Simulation summary

| crystal | symmetry | functional | result |
|---|---|---|---|
| Sr2Al2SiO7 | P2_1 | r2SCAN | bulk modulus 106 GPa |
| VMn3Al2C2 | P63/mmc | PBEsol | density 5.71 g/cm³; energy above competing phases 36 meV/atom; states at Fermi level 0.70 per eV per atom |
| Fe9O10 | P-1 | r2SCAN+U | shear modulus 65 GPa; Young's modulus 172 GPa |
| CaY2Po4 | P2/m | r2SCAN+rVV10 | shear modulus 22 GPa; Young's modulus 54 GPa |